DFT results

| Formula | Symmetry | Case | Theory | Remark | Result |
|---|---|---|---|---|---|
| Co2PtNi3 | R-3m | - | PBEsol+DMFT | - | largest lasting moment of a d shell in the paramagnet 1.458 μB; largest instantaneous moment of a d shell 1.839 μB; mass enhancement of the quasiparticles 2.834 |
| CoPtNi<sub>6</sub> | P-6m2, no. 187 | neutral vacant Ni site (site 1 of 2), 24-atom supercell | PBEsol+DMFT | - | largest lasting moment of a d shell in the paramagnet 1.589 μB; largest instantaneous moment of a d shell 1.874 μB |
| W<sub>2</sub>Rh<sub>3</sub>Co<sub>3</sub> | P-6m2, no. 187 | - | PBEsol+DMFT | - | largest lasting moment of a d shell in the paramagnet 0.356 μB; largest instantaneous moment of a d shell 1.520 μB |
| K<sub>2</sub>VCl<sub>3</sub>F | Immm, no. 71 | (010) facet, t<sub>film</sub> = 7.3 Å | PBEsol+DMFT | not the ground state | largest lasting moment of a d shell in the paramagnet 2.970 μB; largest instantaneous moment of a d shell 3.019 μB |
| Mg<sub>5</sub>NiRh<sub>5</sub>P | C2/m, no. 12 | middle one of the dopant pairs | PBEsol+DMFT | - | largest lasting moment of a d shell in the paramagnet 0.076 μB; largest instantaneous moment of a d shell 1.068 μB |
| YMn3Ga4O12 | Im-3 | - | PBEsol+DMFT | not the ground state | largest lasting moment of a d shell in the paramagnet 3.957 μB; largest instantaneous moment of a d shell 4.034 μB |
| NbCrPt<sub>6</sub> | P4/mmm, no. 123 | neutral vacant Nb site, 32-atom supercell | PBEsol+DMFT | - | largest lasting moment of a d shell in the paramagnet 3.942 μB; largest instantaneous moment of a d shell 4.096 μB |
| TiCr<sub>3</sub>C<sub>2</sub>Si<sub>2</sub> | P3m1, no. 156 | N substitutional on C (next to 3 Cr and 3 Ti), 1/8 substitution | PBEsol+DMFT | - | largest lasting moment of a d shell in the paramagnet 0.574 μB; largest instantaneous moment of a d shell 1.991 μB |
| scheelite-type CaMoO4 | I41/a | As substituting for O, 1 in 16 | PBEsol+DMFT | - | largest lasting moment of a d shell in the paramagnet 0.286 μB; largest instantaneous moment of a d shell 1.642 μB |
| Hf<sub>2</sub>VPtN | P4/mmm, no. 123 | - | PBEsol+DMFT | - | largest lasting moment of a d shell in the paramagnet 0.935 μB; largest instantaneous moment of a d shell 2.015 μB |
| Nb<sub>5</sub>Se<sub>4</sub> | I4/m, no. 87 | Al substitutional on Nb (7-fold site), 1/15 substitution | PBEsol+DMFT | - | largest lasting moment of a d shell in the paramagnet 0.134 μB; largest instantaneous moment of a d shell 1.715 μB |
| MnPt<sub>4</sub>Co<sub>2</sub>Ni<sub>2</sub> | Immm, no. 71 | - | PBEsol+DMFT | - | largest lasting moment of a d shell in the paramagnet 3.677 μB; largest instantaneous moment of a d shell 3.826 μB |